## amorphous gallium zinc oxide with an atomic Ga:Zn ratio of 2:1, Ga atom (bonded to 5 O; 3.35 Å from the defect) at interstitial H (charge -1; as H on metal; nearest metals Ga at 1.6 Å, Zn at 1.8 Å, Ga at 3.0 Å, Ga at 3.1 Å and Ga at 3.2 Å)
r²SCAN results
remark: such values missed their lab check; a learned potential made the glass; usually not the lowest form at this charge; includes a lasting rearrangement of the glass
⁷¹Ga quadrupole coupling C_Q (eQV_zz/h): -9.0 MHz
quadrupolar asymmetry parameter ηQ: 0.85

## amorphous indium gallium zinc oxide with an atomic ratio of In:Ga:Zn = 1:4:1, Ga atom (bonded to 4 O at 1.80 to 1.88 Å), defect-free, melt-quenched sample 6
r²SCAN results
remark: such values missed their lab check; a learned potential made the glass
⁷¹Ga quadrupole coupling C_Q (eQV_zz/h): -17.7 MHz
quadrupolar asymmetry parameter ηQ: 0.48

## amorphous indium gallium zinc oxide with an atomic ratio of In:Ga:Zn = 10:1:1, Ga atom (with a share of the trapped electrons; neighbours O at 1.84, 1.88 and 1.91 Å; nearest metal In at 2.86 Å; 1.61 Å from the defect) at an O vacancy with one H 2.7 Å away (charge -1; as H on metal; the missing O was bonded to 3 In; the metals nearest to the vacant site are Ga at 1.6 Å, In at 2.1 Å, In at 2.1 Å, In at 2.2 Å and In at 3.9 Å)
r²SCAN results
remark: such values missed their lab check; a learned potential made the glass; it may ionize in a larger cell; metals trap two of the electrons, and in HSE06 such forms are almost never as stable as charge +1; the sign means little, as η is near 1
⁷¹Ga quadrupole coupling C_Q (eQV_zz/h): -12.9 MHz
quadrupolar asymmetry parameter ηQ: 0.85

## amorphous gallium zinc oxide with an atomic Ga:Zn ratio of 1:1, Ga atom (neighbours O at 1.79, 1.84, 1.85 and 1.90 Å; nearest metal Ga at 3.08 Å; 2.46 Å from the defect) at interstitial H (charge +1; as a hydroxyl; nearest metals Ga at 2.4 Å, Ga at 2.5 Å, Zn at 2.8 Å, Zn at 2.8 Å and Ga at 3.0 Å)
r²SCAN results
remark: such values missed their lab check; a learned potential made the glass; the sign means little, as η is near 1
⁷¹Ga quadrupole coupling C_Q (eQV_zz/h): -16.1 MHz
quadrupolar asymmetry parameter ηQ: 0.93

## amorphous indium gallium oxide with an atomic In:Ga ratio of 1:5, Ga atom (bonded to 5 O; 2.44 Å from the defect) at interstitial H (charge -1; as a hydroxyl; nearest metals Ga at 2.4 Å, Ga at 2.5 Å, Ga at 2.5 Å, Ga at 2.7 Å and Ga at 2.8 Å)
r²SCAN results
remark: such values missed their lab check; a learned potential made the glass; metals trap two of the electrons, and in HSE06 such forms are almost never as stable as charge +1
⁷¹Ga quadrupole coupling C_Q (eQV_zz/h): -25.5 MHz
quadrupolar asymmetry parameter ηQ: 0.47

## amorphous Ga₂O₃ (a-Ga₂O₃), Ga atom (bonded to 4 O; 3.77 Å from the defect) at interstitial H (charge -1; as a hydroxyl; nearest metals Ga at 2.4 Å, Ga at 2.4 Å, Ga at 2.5 Å, Ga at 3.0 Å and Ga at 3.2 Å)
LAK on r2SCAN geometries results
remark: such values missed their lab check; a learned potential made the glass; metals trap two of the electrons; the sign means little, as η is near 1
⁷¹Ga quadrupole coupling C_Q (eQV_zz/h): -9.5 MHz

## amorphous indium gallium zinc oxide with an atomic ratio of In:Ga:Zn = 2:3:1, Ga atom (bonded to 5 O; 3.44 Å from the defect) at interstitial H (charge +1; as a hydroxyl; nearest metals Zn at 2.5 Å, In at 2.7 Å, Zn at 2.7 Å, In at 2.8 Å and Ga at 3.1 Å)
r²SCAN results
remark: such values missed their lab check; a learned potential made the glass; includes a lasting rearrangement of the glass; the sign means little, as η is near 1
⁷¹Ga quadrupole coupling C_Q (eQV_zz/h): -17.1 MHz
quadrupolar asymmetry parameter ηQ: 0.94

## amorphous indium gallium oxide with an atomic In:Ga ratio of 1:1, Ga atom (bonded to 5 O; 2.50 Å from the defect) at interstitial H (charge +1; as a hydroxyl; nearest metals In at 2.4 Å, Ga at 2.4 Å, Ga at 2.5 Å, In at 2.6 Å and In at 3.8 Å)
r²SCAN results
remark: such values missed their lab check; a learned potential made the glass
⁷¹Ga quadrupole coupling C_Q (eQV_zz/h): 11.5 MHz
quadrupolar asymmetry parameter ηQ: 0.66

## amorphous gallium zinc oxide with an atomic Ga:Zn ratio of 5:1, Ga atom (bonded to 4 O; 2.74 Å from the defect) at an O vacancy (charge +2; the missing O was bonded to 3 Ga; nearest metals Ga at 2.1 Å, Ga at 2.6 Å, Ga at 2.7 Å, Ga at 2.9 Å and Ga at 3.8 Å)
r²SCAN results
remark: such values missed their lab check; a learned potential made the glass; includes a lasting rearrangement of the glass
⁷¹Ga quadrupole coupling C_Q (eQV_zz/h): 8.6 MHz
quadrupolar asymmetry parameter ηQ: 0.55

## amorphous indium gallium oxide with an atomic In:Ga ratio of 2:1, Ga atom (neighbours O at 1.86, 1.88, 2.00 and 2.01 Å; H at 1.90 Å; nearest metal In at 3.17 Å; 1.9 Å from the defect) at an O vacancy holding one H (charge +1; as H on metal; the missing O was bonded to 2 In and 1 Ga; nearest metals Ga at 2.0 Å, In at 2.1 Å, In at 2.2 Å, In at 3.4 Å and In at 3.6 Å)
LAK on r2SCAN geometries results
remark: such values missed their lab check; a learned potential made the glass; includes a lasting rearrangement of the glass; the sign means little, as η is near 1
⁷¹Ga quadrupole coupling C_Q (eQV_zz/h): 10.9 MHz
quadrupolar asymmetry parameter ηQ: 0.98

## InGaZnO₄ (amorphous, quench rate = 3 K/ps), Ga atom (bonded to 5 O; 3.07 Å from the defect) at an O vacancy (charge +2; the missing O was bonded to 1 Ga and 2 Zn; nearest metals Zn at 2.1 Å, Ga at 2.1 Å, Zn at 2.9 Å, In at 2.9 Å and Ga at 3.1 Å)
HSE06 on r2SCAN geometries results
remark: such values missed their lab check; a learned potential made the glass; includes a lasting rearrangement of the glass
⁷¹Ga quadrupole coupling C_Q (eQV_zz/h): -15.9 MHz

## amorphous indium gallium oxide with an atomic In:Ga ratio of 1:2, Ga atom (neighbours O at 1.78, 1.82 and 1.88 Å; H at 1.67 Å; nearest metal Ga at 2.93 Å; 1.67 Å from the defect) at an O vacancy holding one H (charge +1; as H on metal; the missing O was bonded to 2 Ga; nearest metals Ga at 1.8 Å, Ga at 2.0 Å, Ga at 2.7 Å, In at 3.3 Å and In at 3.6 Å)
HSE06 on r2SCAN geometries results
remark: such values missed their lab check; a learned potential made the glass
⁷¹Ga quadrupole coupling C_Q (eQV_zz/h): 27.5 MHz
quadrupolar asymmetry parameter ηQ: 0.87

## amorphous indium gallium zinc oxide with an atomic ratio of In:Ga:Zn = 3:1:1, Ga atom (bonded to 5 O; 3.23 Å from the defect) at an O vacancy with one H 4.0 Å away (charge -1; as H on metal; the missing O was bonded to 2 In and 2 Zn; the metals nearest to the vacant site are Ga at 1.6 Å, In at 1.6 Å, Zn at 2.1 Å, Ga at 3.2 Å and Zn at 3.4 Å)
HSE06 on r2SCAN geometries results
remark: such values missed their lab check; a learned potential made the glass; it may ionize in a larger cell; metals trap two of the electrons, and in HSE06 such forms are almost never as stable as charge +1
⁷¹Ga quadrupole coupling C_Q (eQV_zz/h): -16.3 MHz

## amorphous indium gallium zinc oxide with an atomic ratio of In:Ga:Zn = 1:3:6, Ga atom (bonded to 4 O; 3.32 Å from the defect) at an O vacancy holding one H (charge +1; as H on metal; the missing O was bonded to 4 Zn; nearest metals Zn at 2.0 Å, Zn at 2.0 Å, Zn at 2.9 Å, Zn at 2.9 Å and Zn at 3.3 Å)
LAK on r2SCAN geometries results
remark: such values missed their lab check; a learned potential made the glass
⁷¹Ga quadrupole coupling C_Q (eQV_zz/h): 17.7 MHz

## amorphous indium gallium zinc oxide with an atomic ratio of In:Ga:Zn = 1:3:2, Ga atom (bonded to 4 O; 3.10 Å from the defect) at interstitial H (charge -1; as H on metal; nearest metals Ga at 1.8 Å, In at 1.9 Å, Ga at 3.1 Å, Ga at 3.3 Å and Ga at 3.3 Å)
r²SCAN results
remark: such values missed their lab check; a learned potential made the glass; usually not the lowest form at this charge; includes a lasting rearrangement of the glass
⁷¹Ga quadrupole coupling C_Q (eQV_zz/h): -23.2 MHz
quadrupolar asymmetry parameter ηQ: 0.64

## amorphous indium gallium zinc oxide with an atomic ratio of In:Ga:Zn = 1:2:1, Ga atom (bonded to 4 O at 1.84 to 1.87 Å) (the lower in coupling of 2 such), defect-free, melt-quenched sample 7
r²SCAN results
remark: such values missed their lab check; a learned potential made the glass; the sign means little, as η is near 1
⁷¹Ga quadrupole coupling C_Q (eQV_zz/h): 9.9 MHz
quadrupolar asymmetry parameter ηQ: 0.92